DFT results

Within HSE06 + SOC, holes in AgCuAl2S4 (I-42m) is found to have a (S²σ/τ)_max at T = 300 K subject to abs(S) ≥ 100 μV/K of 11 ×10¹⁰ W/(m K² s). Ba3NbF10 (Cmcm) was studied in r²SCAN, where its mean phonon frequency ⟨ω⟩ for Ba atoms equals 104 cm^-1, its mean phonon frequency ⟨ω⟩ for Nb atoms equals 261 cm^-1 and its mean phonon frequency ⟨ω⟩ for F atoms equals 274 cm^-1. Holes in La2Ti2O7 (Cmc21) was studied in HSE06 + SOC, where its Seebeck coefficient (1e+18 cm⁻³ doping, 600 K) equals 771 μV/K, its Seebeck coefficient (1e+19 cm⁻³ doping, 600 K) equals 573 μV/K, its Seebeck coefficient (1e+20 cm⁻³ doping, 600 K) equals 375 μV/K and its Seebeck coefficient (1e+21 cm⁻³ doping, 600 K) equals 182 μV/K. Within r2SCAN and r2SCAN+rVV10, TlCdBr3 (Pnma) is found to have a total (electronic + ionic) dielectric constant of 14.1.